Simulation summary

Within r2SCAN+rVV10, BiAgBaSe3 (space group P2_1/m) is found to have a Bader partial charge averaged over Ag sites of 0.19 e, a Bader partial charge averaged over Ba sites of 1.45 e, a Bader partial charge averaged over Bi sites of 1.20 e and a Bader partial charge averaged over Se sites of -0.95 e.
Ba2(ClO2)4·7H2O (space group C2/c) was studied in r2SCAN+rVV10, where its elastic constant C11 equals 49.1 GPa, its elastic constant C12 equals 21.4 GPa, its elastic constant C13 equals 18.5 GPa, its elastic constant C22 equals 52.3 GPa, its elastic constant C23 equals 26.7 GPa and its elastic constant C33 equals 51.7 GPa.
ThCaSi2O7 (space group C2) was studied in DFT-r2SCAN, where its m_e* equals 0.65 m0.
Within DFT-r2SCAN, TiCoCu (space group Cmcm) is found to have a Bader partial charge averaged over Ti sites of 1.36 e, a Bader partial charge averaged over Co sites of -0.97 e and a Bader partial charge averaged over Cu sites of -0.40 e.
Within DFT-r2SCAN, Bi2BaO6 (space group Fddd) is found to have a number of 5p electrons per barium atom in filled states of 5.9, a Ba 5p-band center vs. VBM (occupied states) of -9.84 eV, a number of 6s electrons per bismuth atom in filled states of 1.0, a Bi 6s-band center vs. VBM (occupied states) of -8.33 eV, a number of 6p electrons per bismuth atom in filled states of 1.1 and a Bi 6p-band center vs. VBM (occupied states) of -3.44 eV.
NpLi5N4 (space group Immm) was studied in r2SCAN shifted to the HSE06 gap + spin-orbit coupling, where its refractive index n_a at 589 nm equals 4.05, its index of refraction along b at a wavelength of 589 nm equals 2.88 and its c-axis refractive index at 589 nm equals 2.92.
Within r2SCAN+U, NiAc2O4 (space group I4/mmm) is found to have a number of 3d electrons per nickel atom in filled states of 8.2, a Ni 3d-band center vs. VBM (occupied states) of -2.81 eV, a number of 6d electrons per actinium atom in filled states of 1.1, an Ac 6d-band center vs. VBM (occupied states) of -3.07 eV, a number of 5f electrons per actinium atom in filled states of 0.4 and an Ac 5f-band center vs. VBM (occupied states) of -2.62 eV.
Within DFT-r2SCAN, TiFe2Si (space group P4/mmm) is found to have an electric field gradient V_zz at Si of 2.80 ×10²¹ V/m² and a η_Q(Si) of 0.00.